Simulation summary

When RbK2In3Br6 (C2/m, no. 12) is calculated with r2SCAN+rVV10, the Bader partial charge averaged over Rb sites is 0.83 e, the Bader partial charge averaged over K sites is 0.84 e, the Bader partial charge averaged over In sites is 0.72 e and the Bader partial charge averaged over Br sites is -0.78 e.